At the PBEsol level, the (110) surface of nickel copper silicide NiCuSi (space group F-43m) (7.6 Å film) shows an E_vac − EF of 4.76 eV.